Within rev-vdW-DF2, the N<sub>2</sub>H<sub>4</sub> adsorbate on the Mo(110) slab with a pre-existing adlayer of 1.7 Cp rings/nm² (A = 1.75 nm²) (remark: this method missed its lab check on clean surfaces; the clean surface's cell may differ in width) is found to have a ΔE<sub>ads</sub> relative to the clean surface (positive = weaker adsorption) of 0.30 eV. An In atom (bonded to 5 O; to 6 O without the defect; 2.46 Å from the defect) at an O vacancy holding one H (charge -1; as H on metal; the missing O was bonded to 3 In and 1 Zn; nearest metals In at 1.7 Å, In at 2.3 Å, In at 2.5 Å, In at 2.5 Å and Zn at 3.5 Å) in amorphous In-Zn-O with In:Zn = 1:1 was studied in r²SCAN (remark: not checked against measurements; a learned potential made the glass; it may ionize in a larger cell; metals trap two of the electrons, and in HSE06 such forms are almost never as stable as charge +1; without the cell's charged background, about 0.2 eV higher per unit of positive charge; with the core hole its sign may differ), where its initial-state In 1s core-level shift (CLS) from the mean In binding energy in the defect-free film equals 0.12 eV and its initial-state chemical shift of the In 1s XPS binding energy from the same atom's defect-free value equals 0.25 eV. the aqueous cleavage of the Al-O bond of Al(OH)2(H2O)-OAl(OH)2(H2O) (a cluster model of Al2O3) by oxalic acid (3 additional explicit waters, etchant concentration 1 mol/L, via initial coordination of the entering group to the metal) was studied in ωB97M-V/C-PCM//B3LYP-D4 (remark: this method missed its lab check; includes the metal's uptake of water; the metal may hold too few waters; forms with a further bridge, which can be much lower, were left out), where its free energy of the pre-reaction complex with respect to the isolated reactants at 25 °C equals 6.7 kJ mol⁻¹, its ΔG(separated reactants → TS1) for Al-O formation with 2 H transfers at 25 °C equals 10.9 kJ mol⁻¹, its Gibbs free energy of the first intermediate (bond intact, new non-water ligand on the metal) relative to the separated reactants at 25 °C equals -46.5 kJ mol⁻¹, its ΔG(IM2) relative to isolated reactants (bond unbroken, new metal-bound group other than H₂O, T = 25 °C) equals -118.9 kJ mol⁻¹, its Gibbs free energy change from the isolated reactants to transition state 3 (aluminum–oxygen bond scission) at 25 °C equals -33.5 kJ mol⁻¹ and its free energy of the product complex with respect to the isolated reactants at 25 °C equals -63.9 kJ mol⁻¹. An O atom (bonded to 1 In, 2 Ga and 1 Zn; 2.80 Å from the defect) at an O vacancy holding one H (charge +1; as H on metal; the missing O was bonded to 2 Ga and 1 Zn; nearest metals Ga at 1.8 Å, Zn at 2.1 Å, Ga at 2.3 Å, Zn at 2.9 Å and In at 3.2 Å) in amorphous oxide with a metal composition of In:Ga:Zn = 2:1:2 was studied in LAK on r²SCAN geometries (remark: such values missed their lab check; a learned potential made the glass), where its ¹⁷O quadrupolar coupling constant C_Q equals 2.78 MHz. Within ωB97M-V//ωB97X-D3(BJ), gaseous W(OH)4⁻ (anion of: tetrahydroxotungsten) is found to have a multiplicity of the most stable spin state of 2. Ti-substituted wurtzite ZnO (cation-site fraction 2.08%) with compensating cation vacancies (cation-site fraction 2.08%) (σ = 0, single SQS configuration, Zn<sub>46</sub>TiO<sub>48</sub>) was studied in r²SCAN+rVV10 (remark: not checked against measurements), where its piezoelectrically stiffened longitudinal sound velocity along the c axis equals 6.30 km s⁻¹. Within PBEsol, the (331) surface plane of cobalt silicide (CoSi<sub>2</sub>) (CaF2 type, unreconstructed, vicinal of (111), intact Si-Co-Si terrace layer, 2nd lowest-energy edge (PBEsol, midpoint μ), min. CN = 4 at Si, ΔN_Si = +1 per period vs. bulk + terraces) (remark: not checked against measurements) is found to have a surface energy per unit area (chemical potentials midway between the pure elements' limits) of 2.3 J/m². Within PBE0-D3(BJ), the gas-phase reaction MgCl(NMe2) → MgCl + NMe2 (remark: not checked against measurements) is found to have a BDE at 298 K of 256.3 kJ mol⁻¹ and a ΔrS(298 K, 1 bar) of 161 J/(mol K). Within PW6B95-D3(BJ)//ωB97X-D3(BJ), the gas-phase protolysis NbF5 + N2H4 → Nb(NH2NH)F4 + HF (remark: the same calculation in ωB97M-V missed its lab check on activation energies; the saddle lies below the separated products) is found to have an activation enthalpy ΔH‡ at 298 K for the singlet pathway from isolated reactants of 6.3 kJ mol⁻¹. The nitrogen self-interstitial neighboring hydrogen at an interstitial site (N<sub>i</sub>–H<sub>i</sub>) in wurtzite AlN (charge +1, spin 1/2, about C1 symmetry, nucleus: H with 1 N at 1.03 Å, part of the defect, 1.92 Å from the atom with the most spin) was studied in PBEsol on HSE06 geometries, where its isotropic hyperfine constant a of the ¹H nucleus equals -13.2 MHz, its axial component b of the ¹H hyperfine tensor (with A∥ = a + 2b) equals 8.68 MHz and its ∫(ρ↑ − ρ↓) dV over the atom's Voronoi cell equals 0.013 electrons. monoclinic P21/c Hf<sub>0.5</sub>Zr<sub>0.5</sub>O<sub>2</sub> with 18.8% cation-site Dy doping and 4.69% of O sites vacant for charge compensation (σ = 0, single SQS configuration, Hf<sub>13</sub>Zr<sub>13</sub>Dy<sub>6</sub>O<sub>61</sub>) was studied in PBEsol, where its mean static dielectric constant at fixed strain equals 18.6, its minimum principal value of the static relative permittivity tensor at fixed strain equals 16.4, its median principal value of the static relative permittivity tensor, constant strain equals 19.1 and its highest principal component of the static clamped-strain permittivity equals 20.2. Within scalar-relativistic r²SCAN, an isolated S⁰–V⁰ atom pair (ΔE = E<sub>pair</sub> − ΣE_atom, lowest electronic state identified) (remark: not checked against measurements; r2SCAN's free V atom has a configuration that isn't the lowest in CCSD(T)) is found to have a pair interaction energy at an interatomic distance of 0.8 Å of 179.8 eV, a pair interaction energy at an interatomic distance of 0.9 Å of 107.5 eV, a pair interaction energy at an interatomic distance of 1 Å of 65.65 eV, a pair interaction energy at an interatomic distance of 1.1 Å of 41.57 eV, a pair interaction energy at an interatomic distance of 1.2 Å of 26.27 eV and a pair interaction energy at an interatomic distance of 1.3 Å of 15.55 eV.